First-principles data

electron-impact cracking of CH$_2$FCH$_2$ gas to C$_2$H$_4$⁺ + F + 2e⁻, parent molecule: 2-fluoroethyl radical by CCSD(T)//ωB97X-D3(BJ) (remark: not checked against measurements) => thermochemical threshold E$_{th}$(0 K) 12.40 eV
electron-impact cracking of TaCl$_3$Br gas to TaCl$_2$Br⁺ + Cl + 2e⁻ by r²SCAN-D4//ωB97X-D3(BJ) (remark: not checked against measurements) => thermochemical threshold E$_{th}$(0 K) 11.85 eV
ionizing collision of an electron with a free SFBr molecule producing SBr + F⁺ + 2e by CCSD(T)//ωB97X-D3(BJ) (remark: not checked against measurements) => thermochemical threshold E$_{th}$(0 K) 20.72 eV
the gas-phase dissociative electron attachment e⁻ + GeHI3 → GeHI2 + I⁻ by B2GP-PLYP-D3(BJ)//ωB97X-D3(BJ) (remark: not checked against measurements) => thermochemical threshold E$_{th}$(0 K) -0.35 eV
dissociation of an isolated SiH$_2$ClI molecule into SiHClI and H⁻ upon capture of a free electron by r²SCAN-D4//ωB97X-D3(BJ) (remark: not checked against measurements) => thermochemical threshold E$_{th}$(0 K) 2.89 eV
gas-phase ion-pair formation e⁻ + Te(tBu)F → TeF⁻ + tBu⁺ + e⁻ by PBE0-D3(BJ)//ωB97X-D3(BJ) (remark: not checked against measurements) => thermochemical threshold E$_{th}$(0 K) 6.69 eV
the gas-phase dissociative ionization e⁻ + CoCp(CO) → CoCp + CO⁺ + 2 e⁻ by ωB97M-V//ωB97X-D3(BJ) (remark: not checked against measurements) => thermochemical threshold E$_{th}$(0 K) 15.96 eV
the gas-phase dissociative electron attachment e⁻ + GaMe2(NSi2H6) → GaMe(NSi2H6) + CH3⁻ by r²SCAN-D4//ωB97X-D3(BJ) (remark: not checked against measurements) => thermochemical threshold E$_{th}$(0 K) 3.12 eV
ionizing collision of an electron with a free WSCl molecule producing WCl + S⁺ + 2e by B2GP-PLYP-D3(BJ)//ωB97X-D3(BJ) (remark: not checked against measurements) => thermochemical threshold E$_{th}$(0 K) 15.98 eV
gas-phase ion-pair formation e⁻ + InH3(OMe2) → InH3⁻ + Me2O⁺ + e⁻ by ωB97M-V//ωB97X-D3(BJ) (remark: not checked against measurements) => thermochemical threshold E$_{th}$(0 K) 9.80 eV
ionizing collision of an electron with a free GeOF$_2$ molecule producing GeOF + F⁺ + 2e by PBE0-D3(BJ)//ωB97X-D3(BJ) (remark: not checked against measurements) => thermochemical threshold E$_{th}$(0 K) 21.77 eV
gas-phase dissociative ionization e⁻ + Ti(MeCp)Cl3 → TiCl3 + MeCp⁺ + 2 e⁻ by ωB97M-V//ωB97X-D3(BJ) (remark: not checked against measurements; a ground state's spin is unsure) => thermochemical threshold E$_{th}$(0 K) 10.98 eV
the gas-phase dissociative electron attachment e⁻ + AlBr2 → AlBr⁻ + Br by PBE0-D3(BJ)//ωB97X-D3(BJ) (remark: not checked against measurements) => thermochemical threshold E$_{th}$(0 K) 2.10 eV
the gas-phase dissociative ionization e⁻ + TaCl4 → TaCl3 + Cl⁺ + 2 e⁻ by ωB97M-V//ωB97X-D3(BJ) (remark: not checked against measurements; a ground state's spin is unsure; spin-contaminated) => thermochemical threshold E$_{th}$(0 K) 17.26 eV
gas-phase dissociative electron attachment e⁻ + SeMe(vinyl) → Se(vinyl)⁻ + CH3 by B2GP-PLYP-D3(BJ)//ωB97X-D3(BJ) (remark: not checked against measurements) => thermochemical threshold E$_{th}$(0 K) 0.51 eV
the gas-phase dissociative ionization e⁻ + SiMe2(vinyl) → SiMe(vinyl)⁺ + CH3 + 2 e⁻ by r²SCAN-D4//ωB97X-D3(BJ) (remark: not checked against measurements) => thermochemical threshold E$_{th}$(0 K) 10.20 eV